Computed values

[HSE06 hybrid DFT] PrBi7Ti6O24 (space group P1) (remark: without spin-orbit coupling): HSE06 Fermi surface complexity factor for electrons = 1.4, HSE06 conduction-band effective mass in the light-mass direction = 0.83 m0, smallest HSE06-calculated vertical energy difference between the electron band and the next band near the CB edge = 0.08 eV, assured HSE06 conduction-band complexity factor = 1.4, assured m*_DOS,e (HSE06) = 1.61 m0, HSE06 minimum same-k energy spacing from the lowest conduction band to the next near the conduction band minimum (up to 5 eV) = 0.08 eV
[r²SCAN+rVV10] Sc2LaTe4 (space group #62): atomic volume = 29.7 Å3/atom
[HSE06 hybrid DFT] ordered GaAl2O5 (space group #58): calculated smallest direct gap = 5.72 eV
[an optimally tuned hybrid (PBE-based, with a spin-orbit correction)] Sr2SiS4 (space group #11): offset of the lowest direct gap above the band gap, calculated with the optimally tuned hybrid = 0.21 eV
[r2SCAN meta-GGA] InAuZr2 (space group #123): shear modulus = 45 GPa, elastic modulus (E) = 121 GPa
[r2SCAN meta-GGA] Pd3Se (space group #63): shear modulus = 30 GPa, elastic modulus (E) = 81 GPa
[r²SCAN+rVV10] Lu2RhTl (space group P4/mmm): magnetic moment = 0.00 μ_B/atom
[B3LYP] W8Ba7KO32 (space group #1): theoretical density = 5.86 g/cm3, energy above the convex hull of competing phases = 35 meV per atom
[r2SCAN meta-GGA] Ag24Sb7CS32 (space group Cm), (110) surface: surface energy γ = 0.19 J m⁻²
[r2SCAN meta-GGA] Fe2Ge (space group #189): largest site-resolved magnetic moment = 2.65 μ_B, μ_0M_s = 1.38 T, abs((N_↑ − N_↓)/(N_↑ + N_↓)) at EF = 54 %, ferromagnetic stabilization energy relative to the lowest competing magnetic order = 12 meV per magnetic atom
[r²SCAN+U] HfW4O12 (space group I4/mmm): theoretical density = 8.52 g/cm3, energy above the convex hull of competing phases = 119 meV per atom
[r2SCAN meta-GGA] HfTaB2 (space group Pmmn): atomic volume = 12.0 Å3/atom